Simulation summary

r²SCAN with semicore states gives a Ga atom (bonded to 4 O at 1.81 to 1.88 Å) (the higher in coupling of 2 such) in amorphous InGaZnO4 (cooled at 3 K/ps) (defect-free, quenched sample 5) (remark: such values missed their lab check; a learned potential made the glass) a NQCC C_Q for Ga-71 of 20.0 MHz.

RPBE on rescaled r²SCAN geometries predicts that a suspended 1.15 nm diameter [10$\bar{1}$0]-oriented nanowire of hexagonal Ru in P6$_3$/mmc, No. 194 (36 atoms in one repeat length) (remark: not checked against measurements) has an energy ΔE above the bulk crystalline phase (T = 0 K) of 0.880 eV atom⁻¹ and an effective surface energy γ$_{eff}$ at 0 K (excess energy per nominal area) of 2.93 J m⁻².

r²SCAN+rVV10 gives SiMe3F adsorbed on hydroxylated monoclinic HfO2(-111), with 2.3 terminal OH and 2.3 bridging OH per nm² (coverage 0.76 per nm², reacted: split into SiC3H9 (on O) and F (on Hf), 1 Si-F bond opened) (remark: not checked against measurements; other products may be lower) an E$_{ads}$ for reactive adsorption from the gas phase (negative if exothermic) of -1.51 eV.

r²SCAN+rVV10 gives the reaction O-H* + VO(OiPr)3 → O-VO(OiPr)2* + iPrOH (first ligand exchange) on α-cristobalite SiO$_2$(101) with 4.9 single Si-OH groups per nm² (in-plane supercell area 1.63 nm²) a R(H-O) in the transition-state geometry, new bond of 1.10 Å, a R(V-O) in the transition-state geometry, new bond of 2.28 Å, a R(O-H) in the transition-state geometry, bond broken of 1.33 Å, a R(V-O) in the transition-state geometry, bond broken of 1.94 Å and a lower-bound estimate of the transition structure's imaginary frequency of 395 cm^-1.

HSE06-D3(BJ)//r²SCAN+rVV10 with a ωB97M-V cluster correction predicts that the etch step (*Si)2(*SiF)SnF + HF(g) → (*Si)(*SiF)SnF2 + *SiH (HF breaking the Sn-Si back bond; Sn in place of the reacting Si atom) on Si(100)-(2×1), with one F on each dimer atom (1.18 nm² cell) (remark: not checked against measurements) has an adsorption energy ΔE$_{ads}$ of the unreacted species (more negative = more strongly bound) of -0.59 eV and a product energy relative to the separated reactants of 0.19 eV.